Computed values

compound & symmetry & case & theory & remark & ΔE$_{f}$ [eV] \\
\hline
tetragonal Ca$_{2}$Ir$_{2}$GeSi & P4mm & neutral V$_{\mathrm{Ca}}$ center (14-fold site), pure-element reservoirs, 24-atom supercell & r2SCAN & - & 2.05 \\
tetragonal Hg$_{2}$SiS$_{4}$ & I$\bar{4}$ & neutral S$_{\mathrm{Hg}}$ center (site 2 of 2), pure-element reservoirs, 35-atom supercell & HSE06 & doubtful: it includes the strain energy of another functional's geometry & 2.11 \\
ZrTi2PdO & I4/mcm & neutral Zr-on-Pd antisite, 30-atom cell, from the pure elements & SCAN+rVV10 & doubtful: it includes the strain energy of another functional's geometry & 2.60 \\
tetragonal Cd$_{4}$OF$_{6}$ & P4$_{2}$/nmc & neutral V$_{\mathrm{Cd}}$ center, pure-element reservoirs, 44-atom supercell & SevenNet-0+D3(BJ) (machine-learned potential) & - & 5.33 \\
tetragonal TaMo & P4mm & neutral V$_{\mathrm{Ta}}$ center (next to 8 Mo), supercell of 24 atoms, under tantalum-rich conditions & PBEsol & - & 4.85 \\
monoclinic W$_{3}$Mo & C2/m & neutral V$_{\mathrm{W}}$ center (site 3 of 3), supercell of 32 atoms, under molybdenum-rich conditions & AM05 & doubtful: it includes the strain energy of another functional's geometry & 3.84 \\
La2AgAl7 & P-4m2 & neutral La interstitial, 30-atom cell, from the pure elements & OFR2 & doubtful: it includes the strain energy of another functional's geometry & 3.25 \\
monoclinic WMo$_{3}$S$_{2}$Se$_{6}$ & Pm & neutral V$_{\mathrm{Mo}}$ center (site 3 of 3), pure-element reservoirs, 24-atom supercell & optB88-vdW & doubtful: it includes the strain energy of another functional's geometry & 5.15 \\
orthorhombic WIr$_{2}$Rh & Amm2 & neutral Rh$_{\mathrm{W}}$ center (site 2 of 2), pure-element reservoirs, 32-atom supercell & r2SCAN+SOC & doubtful: it includes the strain energy of another functional's geometry & 1.63 \\
tetragonal HfRhPtZn & I$\bar{4}$m2 & neutral V$_{\mathrm{Pt}}$ center, pure-element reservoirs, 32-atom supercell & r2SCAN+SOC & doubtful: it includes the strain energy of another functional's geometry & 3.06 \\
trigonal TiMoSiC$_{3}$ & P3m1 & neutral Mo$_{\mathrm{Ti}}$ center (site 1 of 2), pure-element reservoirs, 48-atom supercell & r2SCAN & - & 2.29 \\
hexagonal FeCo$_{6}$Ge & P$\bar{6}$m2 & neutral H$_{\mathrm{i}}$ center, pure-element reservoirs, 24-atom supercell & PBEsol & - & -0.25 \\
CuF3 & - & neutral F vacancy in a sheet, 32-atom cell, F-rich & HSE06 & doubtful: two programs disagree under PBEsol & 1.59 \\
monoclinic LaAg$_{6}$Al$_{6}$ & C2/m & neutral V$_{\mathrm{Ag}}$ center (site 2 of 3), pure-element reservoirs, 26-atom supercell & r2SCAN & - & 1.03 \\
orthorhombic Mg$_{2}$YAg & Cmcm & neutral Ag$_{\mathrm{Mg}}$ center, pure-element reservoirs, 32-atom supercell & r2SCAN+SOC & doubtful: it includes the strain energy of another functional's geometry & 0.02 \\
orthorhombic YbCuPbSe$_{3}$ & Cmcm & neutral H$_{\mathrm{i}}$ center, pure-element reservoirs, 36-atom supercell & r2SCAN & doubtful & 0.35 \\
trigonal Ga$_{6}$N$_{2}$P$_{3}$As & P3m1 & neutral V$_{\mathrm{P}}$ center (site 1 of 3), pure-element reservoirs, 36-atom supercell & PBEsol & doubtful & 2.59 \\
hexagonal ScRu$_{6}$P$_{4}$ & P$\bar{6}$m2 & neutral V$_{\mathrm{Ru}}$ center (4-fold site), pure-element reservoirs, 33-atom supercell & HSE06 & doubtful: it includes the strain energy of another functional's geometry & 1.94 \\
Ti3Ir2Pd & P4/mmm & neutral Ti-on-Pd antisite, 24-atom cell, from the pure elements & vdW-DF2 & doubtful: it includes the strain energy of another functional's geometry & 1.43 \\
triclinic Sn$_{2}$Si$_{5}$C$_{4}$Ge$_{3}$ & P1 & neutral V$_{\mathrm{C}}$ center (site 4 of 4), pure-element reservoirs, 28-atom supercell & r2SCAN & - & 0.06 \\
tetragonal Fe$_{2}$Al$_{3}$ & I4/mmm & neutral V$_{\mathrm{Fe}}$ center, supercell of 25 atoms, under iron-rich conditions & MACE-MPA-0 (machine-learned potential) & - & 0.74 \\
monoclinic Ti$_{4}$Si$_{3}$Ge & P2/m & neutral V$_{\mathrm{Ge}}$ center, pure-element reservoirs, 32-atom supercell & LDA & doubtful: it includes the strain energy of another functional's geometry & 2.46 \\
triclinic ZrTi$_{4}$VN$_{6}$ & P1 & neutral v$_{\mathrm{N}}$ center (next to 3 Ti, 2 V and 1 Zr), pure-element reservoirs, 36-atom supercell & HSE06 & doubtful: it includes the strain energy of another functional's geometry & 2.46 \\
monoclinic ZrTiN & C2/m & neutral V$_{\mathrm{N}}$ center, pure-element reservoirs, 36-atom supercell & PET-MAD-S 1.6 (machine-learned potential) & - & 4.37 \\